First-principles data

SnNiCu2 (Pm), +4.5% shear, axes [001] and [010]
functional: LDA
mean distance to the nearest neighbour: 2.534 Å
shortest distance from Ni to its first shell of neighbours: 2.524 Å
longest distance from Ni to its first shell of neighbours: 2.801 Å

ScGaAl2N4 (P-42m), +2.25% shear strain between [001] and [100]
functional: PBEsol
mean distance to the nearest neighbour: 1.933 Å
shortest distance from Sc to its first shell of neighbours: 2.046 Å
longest distance from Sc to its first shell of neighbours: 2.058 Å

PbHfSrBaO6 (Pmmm), same cell size and shape as BaSrHfTiO6
functional: PBE
mean distance to the nearest neighbour: 2.190 Å
mean distance from the Pb site to its 5 nearest neighbours: 2.070 Å

ZrCl3 (P6_3/mcm), biaxially strained by +2% in the (11-20) plane, cell otherwise fixed
functional: PBE+D3(BJ)
mean distance to the nearest neighbour: 2.551 Å
shortest distance from Cl to its first shell of neighbours: 2.550 Å
longest distance from Cl to its first shell of neighbours: 2.552 Å